First-principles data

Q: What does ωB97M-V//ωB97X-D3(BJ) give for the gas-phase ion-pair dissociation e⁻ + CCl2Br → CCl2⁺ + Br⁻ + e⁻ (remark: not checked against measurements)?
A: The thermochemical onset at 0 K is 8.05 eV.

Task: estimate the r2SCAN-D4//ωB97X-D3(BJ) result for the gas-phase dissociative ionization e⁻ + PFBr2 → PFBr + Br⁺ + 2 e⁻ (remark: not checked against measurements).
Answer: thermochemical onset at 0 K 14.61 eV

Q: What does ωB97M-V//ωB97X-D3(BJ) give for the gas-phase dissociative ionization e⁻ + Pt(CO)2(PH3) → Pt(CO)2⁺ + PH3 + 2 e⁻ (remark: not checked against measurements)?
A: The thermochemical onset at 0 K is 9.60 eV.

Task: estimate the r2SCAN-D4//ωB97X-D3(BJ) result for the gas-phase dissociative ionization e⁻ + SiMe3(acac) → SiMe3⁺ + acac + 2 e⁻ (acac: acetylacetonato) (remark: not checked against measurements).
Answer: thermochemical onset at 0 K 10.25 eV

Task: estimate the CCSD(T)//ωB97X-D3(BJ) result for the gas-phase dissociative electron attachment e⁻ + InBrI → InBr⁻ + I (remark: not checked against measurements).
Answer: thermochemical onset at 0 K 0.25 eV

Q: What does B2GP-PLYP-D3(BJ)//ωB97X-D3(BJ) give for dissociative ionization of gas-phase SbO2Br by electron impact to give SbO2⁺ + Br + 2e⁻ (remark: not checked against measurements; a ground state's spin is unsure)?
A: The thermochemical onset at 0 K is 12.39 eV.

Q: What does r2SCAN-D4//ωB97X-D3(BJ) give for the gas-phase ion-pair formation e⁻ + Nb(NtBu)Br → NbBr⁻ + NtBu⁺ (rearranged) + e⁻ (remark: not checked against measurements; a ground state's spin is unsure)?
A: The thermochemical onset at 0 K is 9.95 eV.

Task: estimate the B2GP-PLYP-D3(BJ)//ωB97X-D3(BJ) result for the gas-phase dissociative electron attachment e⁻ + SnF(dmamp) → Sn(dmamp)⁻ (rearranged) + F (dmamp: 1-dimethylamino-2-methyl-2-propoxo) (remark: not checked against measurements).
Answer: thermochemical onset at 0 K 5.14 eV

Q: What does r2SCAN-D4//ωB97X-D3(BJ) give for the gas-phase ion-pair dissociation e⁻ + SiHF2Cl → SiHF2⁺ + Cl⁻ + e⁻ (remark: not checked against measurements)?
A: The thermochemical onset at 0 K is 9.88 eV.

Q: What does ωB97M-V//ωB97X-D3(BJ) give for the gas-phase dissociative ionization e⁻ + Me2NNH2 → NMe2⁺ + NH2 + 2 e⁻ (parent molecule: 1,1-dimethylhydrazine) (remark: a ground state's spin is unsure; the ion is taken intact, though it has a lower isomer)?
A: The thermochemical onset at 0 K is 11.41 eV.

Q: What does CCSD(T)//ωB97X-D3(BJ) give for the ionizing electron–Zn(OAc) collision yielding neutral Zn, a rearranged OAc cation and 2 free electrons in the gas phase (remark: not checked against measurements)?
A: The thermochemical onset at 0 K is 9.89 eV.

Task: estimate the PBE0-D3(BJ)//ωB97X-D3(BJ) result for gas-phase negative ion formation via e⁻ + TaClBr2 → TaBr2⁻ + Cl (remark: not checked against measurements; a ground state's spin is unsure).
Answer: thermochemical onset at 0 K 3.21 eV

Q: What does r2SCAN-D4//ωB97X-D3(BJ) give for the gas-phase ion-pair dissociation e⁻ + RhCl(CO)2 → Rh(CO)2⁺ + Cl⁻ + e⁻ (remark: not checked against measurements; a ground state's spin is unsure)?
A: The thermochemical onset at 0 K is 8.25 eV.

Task: estimate the r2SCAN-D4//ωB97X-D3(BJ) result for the gas-phase ion-pair formation e⁻ + IrCp(CO)(PMe3) → IrCp(CO)⁻ + PMe3⁺ + e⁻ (remark: not checked against measurements).
Answer: thermochemical onset at 0 K 9.01 eV

Task: estimate the PBE0-D3(BJ)//ωB97X-D3(BJ) result for the gas-phase dissociative ionization e⁻ + SiOF(OH) → SiOF⁺ + OH + 2 e⁻ (remark: not checked against measurements).
Answer: thermochemical onset at 0 K 15.37 eV

Task: estimate the PBE0-D3(BJ)//ωB97X-D3(BJ) result for the gas-phase dissociative ionization e⁻ + HiPr-amd → CH3CHNHC(CH3)NCH(CH3)2 + CH3⁺ + 2 e⁻ (parent molecule: N,N'-diisopropylacetamidine).
Answer: thermochemical onset at 0 K 13.31 eV

Q: What does CCSD(T)//ωB97X-D3(BJ) give for the gas-phase ion-pair formation e⁻ + GeH2(tBu) → GeH(tBu)⁺ + H⁻ + e⁻ (remark: not checked against measurements)?
A: The thermochemical onset at 0 K is 9.60 eV.

Task: estimate the r2SCAN-D4//ωB97X-D3(BJ) result for the gas-phase dissociative ionization e⁻ + PhNO2 → Ph⁺ + NO2 + 2 e⁻ (parent molecule: nitrobenzene).
Answer: thermochemical onset at 0 K 11.09 eV

Task: estimate the CCSD(T)//ωB97X-D3(BJ) result for the gas-phase electron-impact dissociative ionization GeCl2(OH)2 + e⁻ → OH⁺ + GeCl2(OH) + 2e⁻ (remark: not checked against measurements).
Answer: thermochemical onset at 0 K 17.31 eV

Task: estimate the B2GP-PLYP-D3(BJ)//ωB97X-D3(BJ) result for the gas-phase ion-pair formation e⁻ + n-C6H14 → CH3CH2CH2CH2CH2⁺ (rearranged) + CH3⁻ + e⁻ (parent molecule: hexane) (remark: not checked against measurements).
Answer: thermochemical onset at 0 K 10.64 eV

Q: What does ωB97M-V//ωB97X-D3(BJ) give for the gas-phase dissociative electron attachment e⁻ + WF5(SMe) → WF4(SMe) + F⁻ (remark: not checked against measurements)?
A: The thermochemical onset at 0 K is 0.70 eV.

Task: estimate the CCSD(T)//ωB97X-D3(BJ) result for gas-phase negative ion formation via e⁻ + CH2CN → CHCN⁻ + H (parent molecule: cyanomethyl radical) (remark: not checked against measurements).
Answer: thermochemical onset at 0 K 2.46 eV

Q: What does ωB97M-V//ωB97X-D3(BJ) give for the gas-phase dissociative ionization e⁻ + GeH(OH)3 → Ge(OH)3⁺ + H + 2 e⁻ (remark: not checked against measurements)?
A: The thermochemical onset at 0 K is 11.16 eV.

Q: What does ωB97M-V//ωB97X-D3(BJ) give for the electron-induced heterolytic dissociation Rh(C2H4)2 → Rh(C2H4)⁻ + C2H4⁺ in the gas phase (remark: not checked against measurements; spin-contaminated)?
A: The thermochemical onset at 0 K is 11.31 eV.

Q: What does ωB97M-V//ωB97X-D3(BJ) give for gas-phase O⁺ formation via e⁻ + CO → C + O⁺ + 2e⁻ (remark: not checked against measurements; unsure, as CCSD(T) disagrees)?
A: The thermochemical onset at 0 K is 24.91 eV.

Q: What does B2GP-PLYP-D3(BJ)//ωB97X-D3(BJ) give for gas-phase negative ion formation via e⁻ + ReO2Cl2 → ReOCl2⁻ + O (remark: not checked against measurements)?
A: The thermochemical onset at 0 K is 3.95 eV.

Task: estimate the B2GP-PLYP-D3(BJ)//ωB97X-D3(BJ) result for the gas-phase dissociative ionization e⁻ + Ru(cod) → Ru⁺ + cod + 2 e⁻ (cod: 1,5-cyclooctadiene) (remark: not checked against measurements; an atom's spin-orbit lowering may be too small).
Answer: thermochemical onset at 0 K 10.58 eV

Task: estimate the ωB97M-V//ωB97X-D3(BJ) result for the gas-phase dissociative ionization e⁻ + SiH(OH)3 → Si(OH)3⁺ + H + 2 e⁻ (remark: not checked against measurements).
Answer: thermochemical onset at 0 K 10.75 eV

Task: estimate the PBE0-D3(BJ)//ωB97X-D3(BJ) result for the gas-phase dissociative ionization e⁻ + SnCp → Sn + Cp⁺ + 2 e⁻ (remark: not checked against measurements; an atom's spin-orbit lowering may be too small).
Answer: thermochemical onset at 0 K 10.64 eV

Q: What does B2GP-PLYP-D3(BJ)//ωB97X-D3(BJ) give for the dissociative (e,2e) reaction of gas-phase RhOCl leading to neutral RhCl and the O⁺ ion (remark: not checked against measurements)?
A: The thermochemical onset at 0 K is 17.69 eV.

Q: What does CCSD(T)//ωB97X-D3(BJ) give for the gas-phase dissociative ionization e⁻ + MoH6 → MoH5 + H⁺ + 2 e⁻ (remark: not checked against measurements)?
A: The thermochemical onset at 0 K is 16.22 eV.

Q: What does B2GP-PLYP-D3(BJ)//ωB97X-D3(BJ) give for the gas-phase dissociative ionization e⁻ + MoMeF4 → MoF4 + CH3⁺ + 2 e⁻ (remark: not checked against measurements)?
A: The thermochemical onset at 0 K is 11.62 eV.